Computed values

At the r²SCAN level, the (101) surface of CsYMo2O8 (P2/c) (ending in O over O and 2 O) shows an occupied surface-state energy relative to the VBM of 0.29 eV and an isotropic surface stress f (tensile positive) of 0.4 N/m.